First-principles data

formula & symmetry & functional & electron effective mass [m_0] \\
\hline
GaAl3PSbAs2 & #6 & PBEsol+D3 & 0.10 \\
BaSrTi2O6 & Fm-3m & DFT-PBE & 0.57 \\
Li3NbTe2S2 & #35 & DFT-PBE & 1.34 \\
LaSbO4 & #36 & DFT-PBE & 0.51 \\